Simulation summary

Q: What does LAK on r²SCAN geometries give for an O atom (bonded to 1 In and 3 Zn; to 2 In and 2 Zn without the defect; 3.93 Å from the defect) at an O vacancy (charge +2; the missing O was bonded to 1 In, 1 Ga and 1 Zn; nearest metals In at 2.2 Å, Zn at 2.2 Å, Ga at 2.8 Å, Zn at 3.1 Å and In at 3.5 Å) in amorphous InGaZnO4 of low density (5.24 g/cm³) (remark: such values missed their lab check; a learned potential made the glass; includes a lasting rearrangement of the glass)?
A: The quadrupole coupling C_Q of ¹⁷O is -2.93 MHz.